Computed values

gaseous isopropoxodimethylaluminium (AlMe2(OiPr)), O atom (bonded to C and Al), isolated molecule by PBEsol ΔSCF on r2SCAN+rVV10 geometries (remark: its lab check passed, but lacked some of these elements) => binding energy E_b of the oxygen 1s level with respect to the vacuum level on a scale anchored to one measured peak 536.92 eV, O 1s XPS peak shift in binding energy, referenced to O with 2 bonded H neighbours in H2O vapour -2.98 eV
dissociative ionization of gaseous Ru(CO)4(PF3) to Ru(CO)4⁺ + PF3 + 2e⁻ by electron impact by B2GP-PLYP-D3(BJ)//ωB97X-D3(BJ) (remark: not checked against measurements) => thermochemical threshold at 0 K 9.37 eV
amorphous sp²-bonded BN, one He atom, at one cell's bottleneck, in a ring of 7 B and 7 N atoms, centred 2.01 Å from the nearest atom of the undisturbed glass, closest contact He to N 2.16 Å by transition-state theory on r2SCAN+rVV10 (remark: not checked against measurements; the glass is a bond-switching model; uncertain by an order of magnitude or more; a real film may be far more permeable) => log₁₀[P/(mol m⁻¹ s⁻¹ Pa⁻¹)] (that cell, dilute gas, 25 °C) -32.0, log₁₀[P/(mol m⁻¹ s⁻¹ Pa⁻¹)] (that cell, dilute gas, 200 °C) -25.1, log₁₀[P/(mol m⁻¹ s⁻¹ Pa⁻¹)] (that cell, dilute gas, 400 °C) -21.7
wurtzite GaN, nitrogen–gallium divacancy (VN–VGa), charge +2, spin 1, about Cs symmetry, nucleus: Ga with 4 N at 1.92 to 1.95 Å, 1.92 Å from the atom with the most spin, mean of 2 alike by r2SCAN on HSE06 geometries (remark: the isotropic part lacks core polarization; in a test radical the isotropic part was over 25% off the all-electron value) => gallium-69 contact hyperfine constant -53.7 MHz, ⁶⁹Ga anisotropic hyperfine parameter b (A∥ = a + 2b) -0.45 MHz
CH3–Si(111) with 100% coverage of the atop sites, surface C atom (bonded to 3 H, and to C of the adsorbate; 2.1 Å above the adsorbate-free surface's top heavy atom) beside reacted CO2 (turned into C2H3O2 (with CH3 from the slab, on Si)), areal coverage of 0.87 per square nanometer by r2SCAN+rVV10 (remark: other products may be lower) => carbon–hydrogen bond length 1.09 angstrom, bond distance r(C–C) to the adsorbate 1.50 angstrom
orthorhombic CoSb2, structure optimized with r2SCAN, axes chosen so that b > a > c by LAK + Boltzmann transport with a constant mean free path (remark: not checked against measurements) => three-axis average of the transverse orbital MR at a field-mean free path product of 100 T nm 0.64 %, three-axis average of the transverse orbital MR at a field-mean free path product of 1000 T nm 24 %, longitudinal orbital MR ratio [ρ(B) − ρ(0)]/ρ(0) at Bℓ = 100 T nm, three-axis mean 0.18 %, longitudinal orbital MR ratio [ρ(B) − ρ(0)]/ρ(0) at Bℓ = 1000 T nm, three-axis mean 10 %
α-cristobalite SiO2(101) with 4.9 single silanols per nm², band of the Hf-O stretch of OH bonded to Hf (one mode per cell) at the reacting site after the step O-HfCl3* + H2O → O-HfCl2(OH)* + HCl (earlier: HfCl4 binds at O-H and loses Cl as HCl), 1.6 nm² cell by GGA-PBEsol (remark: not checked against measurements; the product may have lower forms; less sure, as it couples to atoms that were held) => IR intensity per cell from the dynamic dipole normal to the surface 0.0 km/mol
a-InGaZnO4 at a low density of 5.24 g/cm³, O atom (bonded to 1 In and 2 Ga; 2.72 Å from the defect) at an O vacancy holding one H (charge +1; as H on metal; the missing O was bonded to 2 Ga and 1 Zn; nearest metals Ga at 1.7 Å, Zn at 1.8 Å, Ga at 2.8 Å, Zn at 3.4 Å and Ga at 3.7 Å) by r2SCAN meta-GGA (remark: such values missed their lab check; a learned potential made the glass; the structure isn't a minimum in HSE06; includes a lasting rearrangement of the glass) => C_Q(¹⁷O) 6.16 MHz, asymmetry parameter of the nuclear quadrupole interaction 0.49
wurtzite AlN with B on 8.33% of the cation sites, (0001) film at +2% biaxial strain, one quasi-random Al44B4N48 cell, single domain by r2SCAN+rVV10 (remark: this method missed its lab check) => out-of-plane d33,f of a substrate-clamped film 5.55 pm/V
N1 Ta1 in P-6m2, bound C–vacancy pair, with the vacancy on the N site,, carbon with 6 Ta in its first coordination shell by r2SCAN+rVV10 on rescaled r2SCAN geometries (remark: not checked against measurements) => binding energy E_b between the vacancy and the C interstitial (zero-point vibrations omitted, positive if binding is favourable) 9.73 eV, E_b(C–vacancy) for interstitial C (positive = bound, incl. r²SCAN ZPE) 9.76 eV
HfO2 with the monoclinic P21/c crystal structure, in-plane lattice fixed to the polar phase's (001) plane at -1% biaxial strain, most stable orientation of this phase by r2SCAN+rVV10 => Q_Bader(Hf), mean 2.72 e, Q_Bader(O), mean -1.36 e
amorphous ternary oxide containing indium and gallium in a mole ratio of 3 to 1, O atom (bonded to 4 In; 3.71 Å from the defect) at an O vacancy (charge +2; the missing O was bonded to 2 In and 1 Ga; nearest metals In at 2.1 Å, Ga at 2.4 Å, In at 2.8 Å, In at 3.1 Å and In at 3.5 Å) by r2SCAN meta-GGA (remark: not checked against measurements; a learned potential made the glass; includes a lasting rearrangement of the glass; without the cell's charged background, about 0.2 eV higher per unit of positive charge; with the core hole its sign may differ) => O 1s binding energy shift in the initial-state approximation, relative to the O mean in the pristine film -0.07 eV, O 1s binding energy shift in the initial-state approximation, relative to the same atom without the defect 0.06 eV
gaseous Fe(CO), name: carbonyliron by B2GP-PLYP-D3(BJ)//ωB97X-D3(BJ) (remark: this method's mean absolute error is over its lab check's limit; a ground state's spin is unsure; the neutral has a lower form) => adiabatic ionisation potential (AIP) 6.60 eV
otherwise H-covered Ge(001)-2×1, with its top layer of Si, band of the Si-H stretch of SiH bonded to Cl and two Ge (one mode per cell) at the reacting site before the step Cl* + H* → HCl(g) (with both atoms from the first of two neighbouring top atoms that aren't dimerised (SiH-Cl and SiH-H); each site atom also has an outer H), in-plane cell area of 2.6 nm² by r2SCAN+rVV10 => avg. bond length (stretching bonds) 1.493 angstrom, bond-parallel Cartesian force constant k_∥ between the two bonded atoms 15.8 eV/Å²
the reaction SiH2I2* → SiHI2* + H* on Si-terminated tetragonal MoSi2(112) precovered with 16.9 Si per nm², 1.24 nm² cell by RPBE//rev-vdW-DF2 (remark: the layer has a lower arrangement that the search missed; the surface itself rearranges; counts from the reactant's rearranged layer; a lower path, on which other bonds change too, may exist) => energy of the activated complex relative to the reactant in the gas phase 0.68 eV
junction of two fcc Ir(111) electrodes with 3.5 C atoms per nm² between them, bottom-up layer sequence, 0° between close-packed rows, leads aligned with one another by GGA-PBEsol (remark: the same calculation in r2SCAN missed its lab check; an idealized interface) => work of separation for the easiest cleavage plane 4.87 J/m^2
an O vacancy near the interface of Al2O3 on Al0.25Ga0.75N(0001), 1.1 Å into the amorphous Al2O3 from interface 2, the N face, (000-1), of Al0.25Ga0.75N against Al2O3 by TASK (remark: one site in one model; a nearby site is lower; a lower state of another sort isn't counted; the defect moves or rebonds away from this site; a lower structure may be missing; the same calculation in HSE06 missed its lab check) => trap energy E_T − E_V for the +2/0 transition, with respect to the Al0.25Ga0.75N valence band 1.00 eV
bare Ru(0001), reaction Hf(NMe2)4 → C8H23HfN4* + H* (by C-H scission; Hf(NMe2)4 = tetrakis(dimethylamido)hafnium) at a full inhibitor layer of isopropanol (bound by iPrOH → C3H7O* + ½ H2; 3.8 per nm²), less one molecule per cell,, 1.57 nm² cell by r2SCAN+rVV10 (remark: the inhibitors move aside, over an unknown barrier) => Bader charge on the reacting Ru atom in the transition state 0.05 e, Bader charge on the reacting C atom in the transition state 0.26 e, Bader charge on the reacting H atom in the transition state -0.07 e
Te1 Zn1 in F-43m, Zn-site Cu at the (111) ISF, in the q = -1 charge state by PBEsol on r2SCAN geometries (remark: not checked against measurements) => dopant segregation energy at the site closest to the fault plane, taken from the side of the polar fault with the lower dopant energy, negative values meaning segregation is favored 0.032 eV, minimum segregation energy over sites near the planar fault, for the side of the polar fault on which the defect has the lower energy, negative if bound to the fault 0.013 eV
Pbcn Hf0.5Zr0.5O2 (111) slab in vacuum (2 cation layers), Miller indices referred to a 4.9 × 5.7 × 5.2 Å cell, alternating Hf and Zr planes, clean surface by r2SCAN+rVV10 (remark: not checked against measurements; the film left that phase as it relaxed, and what it became depends on the search) => mean cation–O bond length for 2-coordinate O at the surface 2.00 angstrom, mean net Bader charge of surface O coordinated to 2 metal atoms -1.27 e, mean cation–O bond length for 3-coordinate O at the surface 2.14 angstrom, mean net Bader charge of surface O coordinated to 3 metal atoms -1.32 e, mean cation–O bond length for 4-coordinate O at the surface 2.21 angstrom, mean net Bader charge of surface O coordinated to 4 metal atoms -1.33 e
alpha-Ga2O3 in R-3c, Li at an interstitial site (Li_i), charge state +1, free-carrier scattering neglected, defect concentration 1 × 10²⁰ cm⁻³, directionally averaged by HSE06 (partly with r2SCAN force constants) + T-matrix and Boltzmann transport (remark: the same calculation in r2SCAN missed its lab check on dopants that give free carriers; the defect's scattering is probably a little low) => κ_L at 200 K 22.5 W/(m K), κ_L at 400 K 10.1 W/(m K), κ_L at 600 K 6.71 W/(m K)
rutile-phase TiO2 with 1 substitutional Zr on the Ti sublattice per 8-formula-unit supercell, (110) film coherently strained to SnO2, space group Cm, ideal rutile axes with a ≤ b, single domain, constant strain, T = 0 K by r2SCAN+rVV10 with PBEsol's Born charges and ε∞ (remark: this method missed its lab check; functionals give different space groups; for one orientation of the dopants; the cell is polar, so this may be a frozen ferroelectric's response; undoped rutile TiO2 comes out much too soft) => lowest principal static dielectric constant 57.3, second-largest eigenvalue of the total (electronic + ionic) dielectric tensor 107, max. principal static k-value 154
gas-phase reaction Si(CH3)2(N(CH3)2)2 + SiCl(OSiH3)3 → SiCl(CH3)2(N(CH3)2) + Si(OSiH3)3(N(CH3)2), second reactant: a molecular model of a chloride; surface modeled: silica by r2SCAN-D4//ωB97X-D3(BJ) (remark: not checked against measurements) => enthalpy of reaction at 298 K -26.4 kJ mol⁻¹
Ni3Al in Pm-3m, C trapped at a vacancy of Ni, C next to 5 Ni by r2SCAN meta-GGA (remark: run without spin, though r2SCAN would give the crystal moments) => smallest ħω of the three localized C modes in a rigid host lattice 55 meV, second-lowest of the three local vibrational mode energies of C (host atoms fixed) 91 meV, energy of the highest of the three local vibrational modes of C in a frozen host lattice 91 meV